r2SCAN+rVV10//rev-vdW-DF2 predicts that the reaction 1/2 [RuF5]2(g) + 5/4 SiH4(g) → Ru(s) + 5/4 SiF4(g) + 5/2 H2(g) (remark: this method missed its lab check, putting depositions too far uphill) has a reaction free energy with each gas at 1 bar (200 °C) of -11.00 eV, a reaction free energy with each gas at 1 bar (300 °C) of -11.21 eV and a reaction free energy with each gas at 1 bar (400 °C) of -11.43 eV.